Calculated properties

## GaPt2Si (P21/m), neutral Ga self-interstitial, periodic cell with 32 atoms
HSE12s results
density of states within about 0.4 eV of the Fermi level: 0.177 states/eV per atom

## AcCN2F (P21/m), (010) surface, 12.3 Å slab
PBEsol results
surface energy: 0.7 J/m²

## FeMn2B2 (P4/mbm)
MACE-MPA-0 (machine-learned potential) results
remark: without LO-TO splitting
highest zone-center phonon: 590 cm⁻¹

## ordered Mg0.375Zn0.625S (P3m1), N on the S site (site 5 of 8), 1 out of 24
PBEsol results
substitution energy: 3.2 eV

## SnTiS2Se2 (P-3m1), Nb on the Ti site, 1 out of 4
MS1 results
remark: doubtful
net spin moment of the cell: 0.999 μB
largest spin moment on one atom: 0.516 μB

## Mg3Ba (Fm-3m)
r2SCAN results
lattice constant a: 7.873 Å
density: 2.861 g/cm³
mean distance to the nearest neighbour: 3.409 Å
shortest distance between two atoms: 3.409 Å

## PdAu2Al6 (Immm), (100) surface, 6.3 Å film
PBEsol results
surface energy: 1.4 J/m²

## SnIrSc (P-62m), (10-10) surface, 13.0 Å slab
r2SCAN results
density of states within about 0.2 eV of the Fermi level: 0.583 states/eV per atom

## Zr2MoAu (P4/mmm), (110) surface, 7.2 Å film
PBEsol results
calculated band gap: 0.0 eV

## AgRhSr4, (010) surface slab, thickness: approx. 14 Å, indexing: ordered cell
vdW-DF-C09 results
work function: 1.4 eV

## SbAs3Te6 (P21/m)
r2SCAN+D3(BJ) results
lattice constant a: 12.10 Å
lattice constant b: 4.081 Å
lattice constant c: 13.21 Å

## Pb4MgS4Se (C2/m)
PBEsol results
volume: 25 Å³ per atom

## Mg2SeI2, P on the Se site in a sheet, 1 out of 9
r2SCAN results
work function: 6.4 eV

## Ni5SiSe2, two-dimensional crystal
r2SCAN results
work function: 4.8 eV

## In2Pd3As (Cmc21)
PBEsol results
lowest optical phonon at the zone centre (negative if imaginary): 17.33 cm⁻¹

## Ir3V (P63/mmc), (0001) surface, 8.6 Å slab
r2SCAN results
calculated band gap: 0.0 eV

## GaZnCuY3Mg3 (P3), neutral C at an interstitial site, 27-atom host supercell, chemical potentials taken from the elemental phases
TM results
remark: doubtful: it includes the strain energy of another functional's geometry
formation energy: 0.4 eV

## Ir3Ru2NiBa3As6 (F222)
r2SCAN+rVV10 results
remark: doubtful: it includes the strain energy of another functional's geometry
formation energy: -0.8 eV per atom

## AgFe2S3 (Cmce), N on the S site (4-fold site), 1 out of 12
r2SCAN+rVV10 results
remark: doubtful: it includes the strain energy of another functional's geometry
substitution energy: 1.2 eV

## In7As2Sb5 (P1), neutral As-on-Sb antisite (site 3 of 5), 42-atom cell, from the pure elements
r2SCAN+D4 results
remark: doubtful: it includes the strain energy of another functional's geometry
formation energy: -0.2 eV

## Al6Sr5 (P-6m2), neutral vacant Sr site (5-fold site), periodic cell with 33 atoms
r2SCAN results
density of states within about 0.4 eV of the Fermi level: 0.626 states/eV per atom

## In2ZnPdPt2Hf3 (Amm2), (010) surface, 19.3 Å slab
r2SCAN results
mean distance to the nearest neighbour: 2.680 Å
distance between the film's outermost nuclei: 17.41 Å
shortest distance between two atoms: 2.556 Å

## PdRh2 (I4/mmm)
PET-MAD-S 1.6 (machine-learned potential) results
formation energy: 0.0 eV per atom

## Cr2CaSrO8 (I-4m2), neutral vacant O site (site 2 of 2), periodic cell with 36 atoms
DD-RSH-CAM results
calculated widest gap near the Fermi level: 4.769 eV
calculated gap between filled and empty levels: 4.769 eV
net spin moment of the cell: 2 μB
largest spin moment on one atom: 1.650 μB